DFT-r2SCAN gives sodium magnesium rhodium oxide (Na₂MgRhO₄) (P2/m, monoclinic) a magnetic moment of 0.1 μ_B/atom. DFT-r2SCAN predicts that the Ti-Ag-In compound Ti₃Ag₂In₃ (Immm, orthorhombic) has a ρλ along the worst axis of 53.0 ×10⁻¹⁶ Ω m². DFT-r2SCAN predicts that the Hf-Pd-Pt compound HfPdPt₆ (P4/mmm, tetragonal) has a shear modulus G of 88.5 GPa, a Young's modulus of elasticity of 237 GPa, a Poisson coefficient of 0.34, a crystallographic density Dx of 19.3 g/cm³, a B of 248 GPa and an elastic anisotropy index Aᵁ of 0.34. r2SCAN+rVV10 gives barium strontium calcium sulfide (BaSrCa₂S₄) (Imma, orthorhombic) an electron effective mass m* of 0.48 m0. DFT-r2SCAN gives lanthanum molybdenum carbide (La₂Mo₂C₃) (C2/m, monoclinic) a partial DOS of La 5d states at EF per eV and La atom of 0.27, a partial DOS of La 4f states at EF per eV and La atom of 0.070, a partial DOS of Mo 4d states at EF per eV and Mo atom of 0.53 and a partial DOS of C 2p states at EF per eV and C atom of 0.12. DFT-r2SCAN gives lanthanum cerium copper sulfide (La₂CeCuS₅) (Cmc2₁, orthorhombic) a n(Cu 3d) per atom summed over filled states of 9.7, a mean energy of the filled copper 3d states measured from the Fermi level of -2.55 eV, a n(S 3p) per atom summed over filled states of 4.7 and a mean energy of the filled sulfur 3p states measured from the Fermi level of -3.49 eV. DFT-r2SCAN predicts that Gd2Co2I (P-6m2) has a magnetic moment of 0.0 μ_B/atom. DFT-r2SCAN gives lanthanum copper silicide (LaCuSi) (Immm, orthorhombic) a free-carrier plasma frequency of 2.09 eV, a Fermi velocity vF (rms) of 3.30 ×10⁵ m/s, a ρλ of 43.2 ×10⁻¹⁶ Ω m², a smallest intraband plasma frequency of 1.75 eV, a largest principal plasma frequency of 2.31 eV and a product of resistivity and electron mean free path along the most favourable axis of 40.8 ×10⁻¹⁶ Ω m². DFT-r2SCAN predicts that the Fe-Co-Al compound FeCo₅Al₆ (Cmmm, orthorhombic) has a single-crystal elastic constant C11 of 402 GPa, a single-crystal elastic constant C12 of 75.3 GPa, a single-crystal elastic constant C13 of 114 GPa, a single-crystal elastic constant C22 of 402 GPa, a single-crystal elastic constant C23 of 115 GPa and a single-crystal elastic constant C33 of 360 GPa. DFT-r2SCAN gives MgZrNi4 (F-43m) a NN Ni–Ni separation of 2.39 Å, a nearest-neighbour bond length d(Mg–Ni) of 2.82 Å and a nearest-neighbour bond length d(Zr–Ni) of 2.82 Å. DFT-r2SCAN gives In7Ga (Fm-3m) a mean atomic volume of 25 Å3/atom. r2SCAN+rVV10 gives francium thorium selenide (Fr₂ThSe₃) (C2/m, monoclinic) a Bader volume averaged over Fr sites of 43.8 Å^3, a Bader volume averaged over Th sites of 23.1 Å^3 and a Bader volume averaged over Se sites of 40.5 Å^3. DFT-r2SCAN gives La₆N₅F (C2/m, monoclinic) a small-sphere absorption in water over the 400–700 nm range of 6.9 μm²/μm³ and a small-sphere absorption in water over the 700–1350 nm range of 30 μm²/μm³. DFT-r2SCAN gives the Mn-Al compound MnAl₅ (Pmma, orthorhombic) (remark: metallic, and in good metals electrons carry most of the heat) a B/G of 1.73, a longitudinal elastic wave velocity (vl) of 6.65 km s⁻¹, a transverse sound velocity of 3.80 km s⁻¹, a mean acoustic wave velocity of 4.22 km s⁻¹, a Debye temp. of 506 K and a minimum lattice contribution to the thermal conductivity of 1.3 W m⁻¹ K⁻¹. DFT-r2SCAN gives Ho2Mo2C3 (C2/m) a formation energy per atom of -0.5 eV per atom. r2SCAN+rVV10 predicts that AgSb2Se4 (C2/m) has a partial DOS of Ag 4d states at EF per eV and Ag atom of 0.15, a partial DOS of Sb 5s states at EF per eV and Sb atom of 0.19, a partial DOS of Sb 5p states at EF per eV and Sb atom of 0.054 and a partial DOS of Se 4p states at EF per eV and Se atom of 0.43. r2SCAN+rVV10 gives PS₂F (Pnna, orthorhombic) a Bader volume averaged over P sites of 8.3 Å^3, a Bader volume averaged over S sites of 28.5 Å^3 and a Bader volume averaged over F sites of 15.7 Å^3. DFT-r2SCAN gives Zr₆B₂CS₃ (C2/m, monoclinic) a partial DOS of Zr 4d states at EF per eV and Zr atom of 0.54, a partial DOS of B 2p states at EF per eV and B atom of 0.14, a partial DOS of C 2p states at EF per eV and C atom of 0.071 and a partial DOS of S 3p states at EF per eV and S atom of 0.10. r2SCAN+U gives MoWFe₂Ba₄O₁₂ (C2, monoclinic) an unsigned on-site spin magnetic moment (Fe, w/ SOC) of 3.48 μB. DFT-r2SCAN gives D019 Co₃Ti a CIELAB lightness of 83, a redness (a*) of -2, a colour coordinate b* of -3 and a CIELAB chroma C* of 3. DFT-HSE06 gives lithium copper fluoride (Li₂CuF₅) (C2/c, monoclinic) a theoretical Eg^dir of 3.78 eV. DFT-r2SCAN predicts that akdalaite (Al₅O₈H) has an electron DOS mass mde of 0.40 m0, a conduction band effective density of states Nc at 300 K of 6.4e+18 cm^-3, an energy separation to the next conduction band of 1.63 eV, an effective hole mass of 3.2 m0, a hole DOS mass mdh of 5.2 m0 and an effective density of states in the valence band at 300 K of 2.9e+20 cm^-3. DFT-r2SCAN gives Li₅H₄F (R3̄m, rhombohedral) an electron effective mass in the ab plane of 0.45 m0 and an electron effective mass along c of 0.63 m0. r2SCAN+rVV10 predicts that iridium vanadium telluride (IrVTe₄) (Cm, monoclinic) has a logarithmic volume derivative of the magnetic moment of 0.76 and a B of 37.2 GPa. r2SCAN with spin–orbit coupling gives silver phosphide (AgP₁₀) (P1̄, triclinic) a spin splitting ΔEVB of 0.00 meV, a valence-band linear Rashba/Dresselhaus spin-splitting coefficient of 0.00 eV Å, a conduction-band spin splitting of 0.00 meV and a conduction band spin splitting parameter αc of 0.00 eV Å. r2SCAN shifted to the HSE06 gap predicts that potassium gold sulfide (KAuS₅) (Ibam, orthorhombic) has a theoretical excess of the optical onset over the energy gap of 0.15 eV, a lowest photon energy with direct absorption coefficient α_dir ≥ 10 μm⁻¹ of 3.16 eV, a linear absorption coefficient (direct transitions, 589 nm) of 0.00 per μm and a η_max of an ideal 0.5 μm thick solar cell (direct transitions only) of 7.2 %. DFT-r2SCAN predicts that Ca2Y2Au3 (R-3m) has an ε2^inter(3 eV) of 3.1 and an ε2^inter(5 eV) of 5.4. DFT-HSE06 gives CoSbP (Pbca, orthorhombic) a theoretical Eg^dir of 1.10 eV, a theoretical band gap with SOC of 0.81 eV and a theoretical direct band gap with SOC of 1.09 eV. DFT-r2SCAN gives cerium iron hydride (CeFeH₅) (Immm, orthorhombic) a density of states at the Fermi level of 0.42 per eV per atom. DFT-r2SCAN gives the Pd-Cu-Au compound PdCu₂Au (P4/mmm, tetragonal) an ε2^inter(3 eV) of 9.5 and an ε2^inter(5 eV) of 5.1. DFT-r2SCAN gives Sc₄CBi₂ (I4/mmm, tetragonal) an unsigned on-site spin magnetic moment (Sc, w/ SOC) of 0.13 μB and a total spin mag. moment incl. SO coupling of 1.03 μB per formula unit. DFT-r2SCAN predicts that the Y-Zn compound Y₇Zn (P4/mmm, tetragonal) has a mean atomic volume of 31 Å3/atom.